DFT results

According to HISS, an O vacancy near the interface of SiO₂ on 4H-SiC, polar (0001)/(000-1) faces (3.5 Å into the amorphous SiO2 from interface 1, the Si face, (0001), of 4H-SiC against SiO2, total charge 0, reaction: Si-Si + a free H atom → Si• + H-Si, or a bridge of H) (remark: one path at one site in one model; the products have a lower arrangement; not checked against measurements) has a FS energy w.r.t. neutral site + H atom at infinite separation of -1.82 eV.